formula	system	theory	remark	result
GaN	calcium atom occupying a gallium lattice site complexed with a zinc atom occupying a gallium lattice site, charge -1, spin 1/2, about Cs symmetry, nucleus: N with 3 Ga at 1.91 to 1.92 Å and 1 Zn at 2.00 Å, 3.11 Å from the atom with the most spin, mean of 2 alike	DD-PBE0 on HSE06 geometries	-	isotropic hyperfine parameter A_iso of ¹⁴N 1.93 MHz; nitrogen-14 anisotropic hyperfine parameter (A∥ − a)/2 1.66 MHz; ¹⁴N quadrupole coupling constant e²qQ/h -0.73 MHz; Voronoi atomic spin population ρ 0.028 electrons
AlN	silver atom occupying an aluminum lattice site, charge -1, spin 1/2, about C3v symmetry, nucleus: N with 4 Al at 1.91 Å, 5.19 Å from the atom with the most spin	r²SCAN on HSE06 geometries	in a test radical the isotropic part was over 25% off the all-electron value	isotropic hyperfine parameter A_iso of ¹⁴N 7.54 MHz; nitrogen-14 anisotropic hyperfine parameter (A∥ − a)/2 1.54 MHz
zinc-blende BN	magnesium atom occupying a boron lattice site complexed with hydrogen at an interstitial site, charge -1, spin 1/2, about C3v symmetry, nucleus: N with 4 B at 1.54 to 1.61 Å, 1.83 Å from the atom with the most spin, mean of 3 alike	PBEsol on HSE06 geometries	this charge is never the stable one	isotropic hyperfine parameter A_iso of ¹⁴N 21.7 MHz; nitrogen-14 anisotropic hyperfine parameter (A∥ − a)/2 2.78 MHz; ¹⁴N quadrupole coupling constant e²qQ/h 0.23 MHz; Voronoi atomic spin population ρ 0.050 electrons
beta-Si3N4	boron atom occupying a silicon lattice site complexed with a germanium atom occupying a silicon lattice site, charge 0, spin 1/2, about Cs symmetry, nucleus: N with 3 Si at 1.74 to 1.75 Å, 2.81 Å from the atom with the most spin, mean of 2 alike	hybrid DFT (HSE06)	-	isotropic hyperfine parameter A_iso of ¹⁴N 5.75 MHz; nitrogen-14 anisotropic hyperfine parameter (A∥ − a)/2 4.67 MHz; ¹⁴N quadrupole coupling constant e²qQ/h -1.52 MHz; EFG asymmetry parameter η 0.08; Voronoi atomic spin population ρ 0.080 electrons; atomic s spin population ρ_s (PAW sphere) 0.003 electrons
quartz-type GeO2	hafnium atom occupying a germanium lattice site complexed with a nitrogen atom occupying an oxygen lattice site, charge +1, spin 1, about C1 symmetry, nucleus: N with 1 Ge at 1.90 Å and 1 Hf at 2.35 Å, part of the defect and with the most spin	r²SCAN on HSE06 geometries	in a test radical the isotropic part was over 25% off the all-electron value	isotropic hyperfine parameter A_iso of ¹⁴N 50.4 MHz; nitrogen-14 anisotropic hyperfine parameter (A∥ − a)/2 -22.0 MHz